DFT results

lanthanum iron germanide (LaFe<sub>3</sub>Ge<sub>2</sub>) in P6<sub>3</sub>/mmc, no. 194, neutral oxygen interstitial (O<sub>i</sub>), 36-atom simulation cell
functional: r2SCAN+rVV10
remark: doubtful: the cell's symmetry or starting geometry may have kept it from a lower structure
density of states within about 0.4 eV of the Fermi energy: 0.587 states/eV per atom

Ta<sub>3</sub>Ru intermetallic in Pm-3n, no. 223, substitutional manganese on the ruthenium site (Mn<sub>Ru</sub>), 1 of 8 replaced
functional: HSE06
density of states within about 0.4 eV of the Fermi energy: 0.495 states/eV per atom

Mg<sub>14</sub>ZnGa intermetallic in P-6m2, no. 187, neutral magnesium-site vacancy (V<sub>Mg</sub>) (next to 12 Mg), 48-atom simulation cell
functional: PBEsol
remark: doubtful
density of states within about 0.4 eV of the Fermi energy: 0.368 states/eV per atom

Ti<sub>9</sub>NbZn<sub>2</sub> intermetallic in P4/mmm, no. 123
functional: HSE06
density of states within about 0.4 eV of the Fermi energy: 0.857 states/eV per atom

potassium platinum fluoride (KPtF<sub>6</sub>) in R-3m, no. 166, substitutional strontium on the potassium site (Sr<sub>K</sub>), dopant: Sr, 25%
functional: vdW-DF-C09
density of states within about 0.4 eV of the Fermi energy: 0.842 states/eV per atom

La<sub>3</sub>GeSe<sub>2</sub> in C2/m, no. 12, substitutional antimony on the germanium site (Sb<sub>Ge</sub>), 1 of 5 replaced
functional: AM05
density of states within about 0.4 eV of the Fermi energy: 0.405 states/eV per atom

indium aluminum arsenide (In<sub>2</sub>AlAs<sub>3</sub>) in P-3m1, no. 164, neutral arsenic-site vacancy (V<sub>As</sub>) (next to 6 In), 24-atom simulation cell
functional: r2SCAN
remark: doubtful
density of states within about 0.4 eV of the Fermi energy: 0.316 states/eV per atom

nickel indium carbide (Ni<sub>3</sub>InC) in R-3m, no. 166
functional: r2SCAN+SOC
density of states within about 0.4 eV of the Fermi energy: 0.475 states/eV per atom

barium molybdenum selenide (BaMo<sub>3</sub>Se<sub>3</sub>) in P6<sub>3</sub>/m, no. 176
functional: PBEsol
density of states within about 0.4 eV of the Fermi energy: 0.517 states/eV per atom

In<sub>7</sub>Sn<sub>5</sub> intermetallic in Pmm2, no. 25, substitutional aluminum on the tin site (Al<sub>Sn</sub>) (next to 6 In and 6 Sn), dopant: Al, 20%
functional: r2SCAN
remark: doubtful
density of states within about 0.4 eV of the Fermi energy: 0.434 states/eV per atom

barium palladium aluminum boride (Ba<sub>2</sub>Pd<sub>6</sub>AlB) in C2/m, no. 12, neutral palladium-site vacancy (V<sub>Pd</sub>), 30-atom simulation cell
functional: HSE06
density of states within about 0.4 eV of the Fermi energy: 0.321 states/eV per atom

Mg5Ni in P-62m, neutral Mg vacancy (next to 10 Mg and 2 Ni), 36-atom cell
functional: SCAN
density of states within about 0.4 eV of the Fermi energy: 0.448 states/eV per atom